DFT results

PET-OMAD-S (machine-learned potential) predicts that a neutral vacant zinc site in Ir3Zn [P-6m2] (36-atom host supercell, Ir-rich regime) has a defect formation energy of 1.42 eV.
r2SCAN+D4 predicts that a neutral cadmium-on-gold antisite in CsAuCdSe2 [C2/m] (30-atom simulation cell, with respect to the elemental phases) (remark: doubtful: it includes the strain energy of another functional's geometry) has a defect formation energy of 0.81 eV.
MS-B86bl predicts that a neutral aluminum-on-iridium antisite in SrTaIr2Al [I-4m2] (25-atom simulation cell, with respect to the elemental phases) (remark: doubtful: it includes the strain energy of another functional's geometry) has a defect formation energy of 1.50 eV.
DFT (LDA) gives a neutral vacant iridium site (site 2 of 3) in ordered IrGa0.2Al0.8 [P4/mmm] (40-atom simulation cell, with respect to the elemental phases) (remark: doubtful: it includes the strain energy of another functional's geometry) a defect formation energy of 1.54 eV.
DFT-PBEsol predicts that a neutral Sb vacancy in K4Ag2SbBi [Amm2] (32-atom cell, from the pure elements) (remark: doubtful) has a defect formation energy of 2.62 eV.
DFT-PBEsol gives a neutral vacant aluminum site in Y3NiCu2Al3 [P31m] (27-atom simulation cell, with respect to the elemental phases) a defect formation energy of 2.31 eV.
DFT-HSE06 predicts that a neutral O vacancy (6-fold site) in KH3O2 [P21/c] (24-atom cell, from the pure elements) has a defect formation energy of 3.93 eV.
DFT-HSE06 gives a neutral vacant nitrogen site (site 3 of 7) in Sc3In3AlN7 [R3m] (42-atom simulation cell, with respect to the elemental phases) (remark: doubtful: it includes the strain energy of another functional's geometry) a defect formation energy of 4.60 eV.
r2SCAN+D3(BJ) predicts that a neutral native selenium interstitial in In4Ga4SSe7 [P1] (32-atom simulation cell, with respect to the elemental phases) has a defect formation energy of 0.42 eV.
DFT-HSE06 predicts that a neutral vacant gallium site in GaAlBN3 [P21] (36-atom simulation cell, with respect to the elemental phases) (remark: doubtful: it includes the strain energy of another functional's geometry) has a defect formation energy of 6.54 eV.
SCAN+rVV10 gives a neutral Na-on-K antisite in KNaSmNbO5 [P4/nmm] (36-atom cell, from the pure elements) (remark: doubtful: it includes the strain energy of another functional's geometry) a defect formation energy of 0.18 eV.
DFT-HSE06 predicts that a neutral vacant zinc site in Ca6ZnAl [C2/m] (32-atom simulation cell, with respect to the elemental phases) (remark: doubtful: it includes the strain energy of another functional's geometry) has a defect formation energy of 0.86 eV.
DFT (LDA) predicts that a neutral vacant fluorine site in CaAlF6 [Fm-3m] (32-atom simulation cell, with respect to the elemental phases) (remark: doubtful: it includes the strain energy of another functional's geometry) has a defect formation energy of 0.76 eV.
BEEF-vdW gives a neutral Sb vacancy in GaSb [P42/mnm] (32-atom cell, Ga-rich) (remark: doubtful) a defect formation energy of 1.89 eV.
DFT-r2SCAN predicts that a neutral Re interstitial in Mo3ReS4Se4 [Imm2] (24-atom cell, from the pure elements) (remark: doubtful: it includes the strain energy of another functional's geometry) has a defect formation energy of 3.96 eV.
DFT-r2SCAN predicts that a neutral Ag vacancy in BaAg2ZnF8 [P-1] (36-atom cell, from the pure elements) has a defect formation energy of 2.05 eV.
PET-OMat-S (machine-learned potential) predicts that a neutral phosphorus-on-antimony antisite (next to 4 In) in In3AlP2Sb2 [Amm2] (32-atom simulation cell, with respect to the elemental phases) has a defect formation energy of -0.56 eV.
GAM gives a neutral vacant zinc site in La2CdZnAs2O2 [P-4m2] (32-atom simulation cell, with respect to the elemental phases) (remark: doubtful: it includes the strain energy of another functional's geometry) a defect formation energy of 0.70 eV.
PET-MAD-S 1.6 (machine-learned potential) gives a neutral vacant sulfur site (site 3 of 3) in a sheet of WMoS3Se (36-atom simulation cell, with respect to the elemental phases) a defect formation energy of 3.23 eV.
DFT-HSE06 predicts that a neutral tantalum-on-titanium antisite (next to 6 Ta, 4 Ti and 4 W) in Ti5Ta5W2 [C2/m] (36-atom simulation cell, with respect to the elemental phases) (remark: doubtful: it includes the strain energy of another functional's geometry) has a defect formation energy of -0.19 eV.
DFT-PBEsol predicts that a neutral vacant zinc site in CaZnSi [P63/mmc] (24-atom simulation cell, with respect to the elemental phases) has a defect formation energy of 1.57 eV.
SevenNet-l3i5 (machine-learned potential) predicts that a neutral Co-on-Mo antisite (14-fold site) in Mo4Co3 [Cmmm] (28-atom cell, Co-rich) has a defect formation energy of 0.23 eV.
DFT-HSE06 predicts that a neutral vacant tin site in MgLa9Sn2 [P4/mmm] (24-atom simulation cell, with respect to the elemental phases) (remark: doubtful: it includes the strain energy of another functional's geometry) has a defect formation energy of 4.02 eV.
DFT-HSE06 gives a neutral vacant ruthenium site in Y4RuIr [C2/c] (24-atom simulation cell, with respect to the elemental phases) (remark: doubtful: it includes the strain energy of another functional's geometry) a defect formation energy of 2.02 eV.
DFT (LDA) gives a neutral vacant selenium site in Cu2CdSnS3Se [Cm] (32-atom simulation cell, with respect to the elemental phases) (remark: doubtful: it includes the strain energy of another functional's geometry) a defect formation energy of 1.92 eV.
rev-vdW-DF2 gives a neutral vacant germanium site in half-Heusler NbIrGe (48-atom simulation cell, with respect to the elemental phases) (remark: doubtful: it includes the strain energy of another functional's geometry) a defect formation energy of 4.78 eV.
PET-OMat-S+D3(BJ) (machine-learned potential) gives a neutral vacant calcium site in Ca6ZrSe8 [Fm-3m] (30-atom simulation cell, with respect to the elemental phases) a defect formation energy of 6.31 eV.
r2SCAN+rVV10 gives a neutral native tellurium interstitial in Cd5HgSeTe5 [P3m1] (36-atom simulation cell, with respect to the elemental phases) (remark: doubtful: it includes the strain energy of another functional's geometry) a defect formation energy of 1.02 eV.
DFT-r2SCAN gives a neutral vacant indium site (next to 2 In and 8 La) in La5In3 [C2/c] (32-atom host supercell, La-rich regime) a defect formation energy of 0.78 eV.
AM05 gives a neutral vacant strontium site in ordered Sr0.5Ca0.5Te2 [P4/nbm] (24-atom simulation cell, with respect to the elemental phases) (remark: doubtful: it includes the strain energy of another functional's geometry) a defect formation energy of 4.14 eV.
rev-vdW-DF2 gives a neutral Zr vacancy in Zr3Co2Cu3 [P31m] (24-atom cell, from the pure elements) (remark: doubtful: it includes the strain energy of another functional's geometry) a defect formation energy of 3.48 eV.
DFT-r2SCAN predicts that a neutral vacant hafnium site (site 2 of 2) in ordered Hf0.6Ti0.4C [Immm] (30-atom simulation cell, with respect to the elemental phases) has a defect formation energy of 9.87 eV.